When Cl₅Cs₂FIr(1 0 0) (I4mm) (t_film = 10.7 Å) is calculated with DFT (r2SCAN), the E_surf is 0.11 J m⁻².
We ran DFT (PBEsol) on CGeSi(1 1 0) (I4₁md) (t_film = 4.7 Å) and found that its E_surf is 1.18 J m⁻².
We ran PET-OMat-S (machine-learned potential) on the (010) surface of Pd5Te (C2/m) (7.9 Å film) and found that its E_surf is 1.31 J m⁻².
We ran MACE-MPA-0 (machine-learned potential) on CuHf₄P(1 0 1) (P4/mcc) (t_film = 8.1 Å) and found that its E_surf is 1.69 J m⁻².
We ran PET-MAD-S 1.6 (machine-learned potential) on Al₂B₂Ru₃(1 0 0) (Cmmm) (t_film = 4.5 Å) and found that its E_surf is 2.82 J m⁻².
When Co₅Ir₂(112̄0) (R3̄m) (t_film = 6.5 Å) is calculated with MACE-MPA-0 (machine-learned potential), the E_surf is 2.42 J m⁻².
We ran N12 on the (110) surface of Li2UBr6 (C2/m) (11.3 Å film) (remark: doubtful: it includes the strain energy of another functional's geometry) and found that its E_surf is -0.07 J m⁻².
When AuSb₄Sn₅(1 0 0) (I4/mmm) (t_film = 8.5 Å) is calculated with PET-OMAD-S (machine-learned potential), the E_surf is 0.42 J m⁻².
When MgTiZn(0 0 1) (P4/nmm) (t_film = 10.3 Å) is calculated with DFT (PBEsol), the E_surf is 0.75 J m⁻².
We ran DFT (r2SCAN) on InRh₂Y₃(1 1 0) (P4/mmm) (t_film = 9.5 Å) and found that its E_surf is 1.14 J m⁻².
We ran DFT (r2SCAN) on BiF₂Sr₂(1 0 1) (I4/mmm) (t_film = 11.6 Å) and found that its E_surf is 0.67 J m⁻².
When the (11-20) surface of ZnSe (R3m) (8.0 Å film) is calculated with DFT (PBEsol), the E_surf is 0.38 J m⁻². As measured, ZnSe (F-43m) has a surface energy of 0.6 J/m² ((110) face, fracture energy, fracture experiments).
When Ag₂CaSe₄Te(1 1 0) (Imma) (t_film = 14.1 Å) is calculated with DFT (r2SCAN), the E_surf is 0.25 J m⁻².
When the (010) surface of NiYb (Pnma) (11.7 Å film) is calculated with hybrid DFT (HSE06) (remark: doubtful: it includes the strain energy of another functional's geometry), the E_surf is 1.09 J m⁻².
When Al₂CuTi₃(0 0 1) (P2/m) (t_film = 20.5 Å) is calculated with DFT (r2SCAN), the E_surf is 1.90 J m⁻².
We ran hybrid DFT (HSE06) on monoclinic La₂MnNiO₆(0 1 0) (t_film = 5.4 Å) and found that its E_surf is 1.23 J m⁻².